First-principles data

Q: What does PBE+U give for the strontium cobalt tungsten oxide Sr₂CoWO₆ (P2₁/c)?
A: The enthalpy of formation is -2.6 eV/atom.